Simulation summary

Cd3Hg3Se2Te4 (space group Cm)
functional: PET-MAD-S 1.6 (machine-learned potential)
bulk modulus: 41 GPa

hexagonal Ca$_3$As$_2$P (space group P-62m)
functional: SevenNet-0 (machine-learned potential)
bulk modulus: 48 GPa

orthorhombic Ba$_2$Sr$_3$Pd (space group Immm)
functional: PBEsol
bulk modulus: 14 GPa

tetragonal GaAl$_4$As$_4$Bi (space group I-4m2)
functional: PBEsol
bulk modulus: 64 GPa

trigonal Sn$_2$Cd$_4$SeTe$_5$ (space group P3m1)
functional: PET-MAD-S 1.6 (machine-learned potential)
bulk modulus: 48 GPa

triclinic ordered SrSe$_{0.5}$S$_{2.5}$ (space group P1)
functional: PBEsol
bulk modulus: 36 GPa

trigonal Co$_2$AlSi$_2$ (space group P-3m1)
functional: PBEsol
bulk modulus: 193 GPa

tetragonal BaAu$_2$Ga$_2$ (space group I4/mmm)
functional: SevenNet-0 (machine-learned potential)
bulk modulus: 59 GPa

Mn3Si (space group Pm-3n)
functional: PET-OMat-S (machine-learned potential)
bulk modulus: 199 GPa

Mo3Ag (space group Pm-3n)
functional: EAM (force field)
bulk modulus: 249 GPa

orthorhombic ordered Mg$_{0.75}$Zn$_{0.25}$Se (space group Cmmm)
functional: SevenNet-0 (machine-learned potential)
bulk modulus: 68 GPa

orthorhombic NbRuPdCu (space group Pmmm)
functional: PBEsol
bulk modulus: 234 GPa

monoclinic Sr$_2$As$_2$O$_2$S$_3$ (space group C2/m)
functional: PBEsol
bulk modulus: 46 GPa

rhombohedral MnCo$_2$Zn$_4$ (space group R-3m)
functional: PBEsol
bulk modulus: 140 GPa

tetragonal ZnFeSe$_2$ (space group P-4m2)
functional: rVV10
remark: not the ground state
bulk modulus: 26 GPa

tetragonal ordered Cd$_{0.25}$Zn$_{0.75}$O (space group P-4m2)
functional: MACE-MPA-0 (machine-learned potential)
bulk modulus: 115 GPa